{"formula": "Zn2HgSSe2", "sg": "Cm", "xc": "MGGAC", "average electron effective mass [m_0]": 0.15}
{"formula": "K4SeSO6", "sg": "P3m1", "xc": "OFR2", "average electron effective mass [m_0]": 1.85}
{"formula": "ZrNaO3", "sg": "C2/m", "xc": "DFT-LDA", "average electron effective mass [m_0]": 1.32}
{"formula": "Ca2AlBiO6", "sg": "I4/m", "xc": "HSE", "average electron effective mass [m_0]": 0.40}
{"formula": "MgSc2GeO6", "sg": "R3", "xc": "r2SCAN+D3(BJ)-ATM", "average electron effective mass [m_0]": 0.96}
{"formula": "Ba4Pd3PtTe4", "sg": "C2", "xc": "r²SCAN", "average electron effective mass [m_0]": 0.11}
{"formula": "Ga4BP5", "sg": "R3m", "xc": "AM05", "average electron effective mass [m_0]": 0.25}
{"formula": "ordered Rb0.5Li0.5O", "sg": "P6_3/mmc", "xc": "GGA-PBEsol", "average electron effective mass [m_0]": 0.44}
{"formula": "CuYS2", "sg": "P2/m", "xc": "GGA-PBEsol", "average electron effective mass [m_0]": 0.35}
{"formula": "Ga2Y2ScN5", "sg": "R3m", "xc": "r²SCAN", "average electron effective mass [m_0]": 0.22}
{"formula": "InZnAgS3", "sg": "Cm", "xc": "r2SCAN+D4", "average electron effective mass [m_0]": 0.15}
{"formula": "Na2LiSbS4", "sg": "P-42m", "xc": "TM", "average electron effective mass [m_0]": 0.73}
{"formula": "Cd7SeTe6", "sg": "R3m", "xc": "GGA-PBEsol", "average electron effective mass [m_0]": 0.05}
{"formula": "BiCaNa", "sg": "F-43m", "xc": "DFT-LDA", "average electron effective mass [m_0]": 0.13}
{"formula": "RbCdYBr5Cl", "sg": "P1", "xc": "GGA-PBEsol", "average electron effective mass [m_0]": 0.57}
{"formula": "Gd6TeO12", "sg": "R-3", "xc": "HSEsol", "average electron effective mass [m_0]": 0.62}
{"formula": "HfBaS3", "sg": "Cmmm", "xc": "r2SCAN+SOC", "remark": "doubtful", "average electron effective mass [m_0]": 0.32}
{"formula": "InLaF4", "sg": "C2/c", "xc": "GGA-PBEsol", "average electron effective mass [m_0]": 0.60}
{"formula": "Mg4HfSnO8", "sg": "F-43m", "xc": "GGA-PBEsol", "average electron effective mass [m_0]": 0.32}
{"formula": "Zn3BeS4", "sg": "P-43m", "xc": "WC", "average electron effective mass [m_0]": 0.21}
{"formula": "Al4PN3", "sg": "Pm-3m", "xc": "TM", "average electron effective mass [m_0]": 0.26}
{"formula": "YLiSTe", "sg": "P3m1", "xc": "GGA-PBEsol", "average electron effective mass [m_0]": 0.80}
{"formula": "SbAlO2S", "sg": "P4mm", "xc": "LAK", "average electron effective mass [m_0]": 0.37}
{"formula": "TaScSr2O6", "sg": "P4/mmm", "xc": "r2SCAN+D3(BJ)-ATM", "average electron effective mass [m_0]": 0.62}
{"formula": "Hf3S4Se2", "sg": "Cm", "xc": "r2SCAN+D3(BJ)", "remark": "doubtful", "average electron effective mass [m_0]": 0.59}
{"formula": "BaSrMgP2", "sg": "Cm", "xc": "GGA-PBEsol", "average electron effective mass [m_0]": 0.40}
{"formula": "Zn2KBS3Cl2", "sg": "R32", "xc": "GGA-PBEsol", "average electron effective mass [m_0]": 2.18}
{"formula": "Cs3F2Cl", "sg": "P-3m1", "xc": "GGA-PBEsol", "average electron effective mass [m_0]": 0.40}
{"formula": "TlNaS", "sg": "P3m1", "xc": "N12", "average electron effective mass [m_0]": 0.25}
{"formula": "CoNbSi", "sg": "F-43m", "xc": "AM05", "average electron effective mass [m_0]": 0.20}
{"formula": "Cd2RbCsP2", "sg": "P4mm", "xc": "r²SCAN", "average electron effective mass [m_0]": 0.26}
{"formula": "Zn2Mg2Se3Te", "sg": "Pm", "xc": "GGA-PBEsol", "average electron effective mass [m_0]": 0.13}